ordered Ge0.625Si0.375 (space group P3m1), neutral V_{Ge} (site 2 of 5), simulation box of 32 atoms by GGA-PBE (remark: doubtful: the moment doesn't fit the electron count, so bands are partly filled on this k-mesh) -> total spin magnetic moment of the cell 0.555 Bohr magnetons, highest spin moment of any atom 0.031 Bohr magnetons
(010) IrPtSi2 surface (space group Pmc2_1), thickness t = 18.1 Å by rev-vdW-DF2 -> vacuum work function 4.92 eV
SnO2 (space group Cmmm), Ga_{Sn} (site 2 of 2), biaxial ε_∥ = -2.4% on (110), doping level 1/8 by GGA-PBE (remark: doubtful) -> total spin magnetic moment of the cell 0.185 Bohr magnetons, highest spin moment of any atom 0.041 Bohr magnetons
SiO2 (space group Ima2) by revPBE+D3(BJ) -> calculated largest spacing between adjacent energy levels near the Fermi level 5.753 eV, calculated gap between the highest occupied and lowest unoccupied levels 5.753 eV; vs experiment: SiO2 (hexagonal, P3121): band gap 8.9 eV (direct)
(110) fluorite-type AuIn2 surface, thickness t = 9.2 Å by PET-OMAD-S (machine-learned potential) -> surface energy γ 0.69 J m-2
VNb2CN2 (space group P-6m2), Sb_{V}, 1 of 4 replaced by GGA-PBE -> electronic density of states near the Fermi level (within about 0.4 eV) 0.449 states/eV per atom
In2GaAl3N6 (space group P31m) by GGA-PBE -> heat of formation -0.66 eV per atom
Li2HfWO6 (space group C2) by HSE06@PBE -> calculated bandgap energy 5.27 eV
Bi2Sb4Se2Te7 (space group Cm), isolated sheet, 1 layer thick by PBE+D3(BJ) -> heat of formation -0.10 eV per atom
CdSnO3 (space group C2/m) by GGA-PBE -> shortest interatomic distance 2.023 Å
Cd2In2O5 (space group P-3m1), sheet, 1 layer by PBE+D4 -> calculated bandgap energy 0.92 eV
InAlO3 (space group R3c), (11-20) surface, 5.2 Å film by GGA-PBEsol -> ionization potential (IP) 6.48 eV